low-density amorphous InGaZnO4 (5.24 g/cm³), Ga atom (bonded to 4 O; 2.87 Å from the defect) at interstitial H (charge -1; as a hydroxyl; nearest metals Ga at 2.5 Å, In at 2.6 Å, In at 2.9 Å, Ga at 2.9 Å and In at 3.0 Å)
functional: r2SCAN
remark: not checked against measurements; a learned potential made the glass; metals trap two of the electrons, and in HSE06 such forms are almost never as stable as charge +1; includes a lasting rearrangement of the glass; without the cell's charged background, about 0.2 eV higher per unit of positive charge; with the core hole its sign may differ
Ga 1s binding energy shift without final-state effects, relative to the Ga average in the defect-free film: 0.01 eV
initial-state chemical shift of the Ga 1s XPS binding energy from the same atom's defect-free value: 0.20 eV